Simulation summary

Task: estimate the r2SCAN, with a core hole result for tetragonal β-bismuth trioxide (element: O).
Answer: mean O 1s BE (with core hole) 527.88 eV and site-to-site spread in O 1s binding energy (max − min) 0.60 eV

Task: estimate the r2SCAN, with a core hole result for SiO2 (R-3m) (element: O).
Answer: mean O 1s BE (with core hole) 529.91 eV and site-to-site spread in O 1s binding energy (max − min) 0.04 eV